Ca2SiO4 (P63mc): calculated and measured properties

### Density
| source | value | notes |
|---|---|---|
| GGA-PBEsol | 2.979 g/cm³ | calculated |
| r²SCAN | 2.958 g/cm³ | calculated |
| lab | 3.053 g/cm³ | α, single crystal, single-crystal diffraction |

### Lattice constant c
| source | value | notes |
|---|---|---|
| r²SCAN | 7.513 Å | calculated |
| GGA-PBEsol | 7.497 Å | calculated |
| lab | 7.23 Å | α, single crystal, single-crystal diffraction |

### Lattice constant a
| source | value | notes |
|---|---|---|
| GGA-PBEsol | 5.438 Å | calculated |
| r²SCAN | 5.452 Å | calculated |
| lab | 5.419 Å | α |